Computed values

| Compound | System | Theory | Remark | Result |
|---|---|---|---|---|
| α-Ga₂O₃ (R-3c) with Ti at 6.25% of the Ga positions and a dopant density of 2.6 × 10²¹ /cm³ | periodic array of neutral dopants, at the undoped r2SCAN lattice, site symmetry 1, no spin-orbit coupling | LAK on r²SCAN geometries | not checked against measurements; another form is close in energy, and other methods may prefer it; one dopant per cell can't show mixed charge states | number of free charge carriers in the host bands per impurity atom 0.00 |
| α-Ga₂O₃ (R-3c) with Sb at 3.12% of the Ga positions and a dopant density of 1.3 × 10²¹ /cm³ | periodic array of neutral dopants, at the undoped r2SCAN lattice, no spin-orbit coupling | TASK on r²SCAN geometries | not checked against measurements; one dopant per cell can't show mixed charge states | number of free charge carriers in the host bands per impurity atom 0.00 |
| GaAs (F-43m) with a substitutional thallium concentration of 1.4×10²¹ cm⁻³ (6.25% of the gallium sublattice) | periodic array of neutral dopants, at the undoped r2SCAN lattice, no spin-orbit coupling | HSE06 on r²SCAN geometries | not checked against measurements | number of free charge carriers in the host bands per impurity atom 0.00; theoretical undoped host band gap 1.300 eV; theoretical doped-supercell band gap (filled to empty bands, sampled k-points) 1.223 eV |
| F-43m AlSb containing 5.4×10²⁰ cm⁻³ of Ge_Al defects (3.12% of Al sites) | periodic array of neutral dopants, at the undoped r2SCAN+rVV10 lattice, no spin-orbit coupling | TASK on r²SCAN geometries | not checked against measurements; one dopant per cell can't show mixed charge states | number of free charge carriers in the host bands per impurity atom 0.00 |
| P-4m2 phase of InAlP₂ with germanium substituted for 6.25% of its indium atoms (6.8×10²⁰ dopants per cm³) | ordered alloy, periodic array of neutral dopants, at the undoped r2SCAN lattice, no spin-orbit coupling | DFT (r2SCAN) | not checked against measurements; one dopant per cell can't show mixed charge states | number of free charge carriers in the host bands per impurity atom 0.00 |
| GaN:As (P63mc, [As] = 1.2×10²¹ cm⁻³, 2.78% of N sites) | periodic array of neutral dopants, at the undoped r2SCAN lattice, no spin-orbit coupling | TASK on r²SCAN geometries | not checked against measurements | number of free charge carriers in the host bands per impurity atom 0.00 |
| 4H-SiC (P63mc) doped with vanadium to 1.3×10²¹ cm⁻³ (2.78% of the silicon sites) | periodic array of neutral dopants, site beside 4 C (quasi-cubic), at the undoped r2SCAN lattice, site symmetry m, no spin-orbit coupling | DFT (r2SCAN) | not checked against measurements; another form is close in energy, and other methods may prefer it; one dopant per cell can't show mixed charge states | number of free charge carriers in the host bands per impurity atom 0.00 |
| F-43m GaAs containing 6.9×10²⁰ cm⁻³ of Sc_Ga defects (3.12% of Ga sites) | periodic array of neutral dopants, at the undoped r2SCAN lattice, no spin-orbit coupling | HSE06 on r²SCAN geometries | not checked against measurements | number of free charge carriers in the host bands per impurity atom 0.00; theoretical undoped host band gap 1.304 eV; theoretical doped-supercell band gap (filled to empty bands, sampled k-points) 1.421 eV |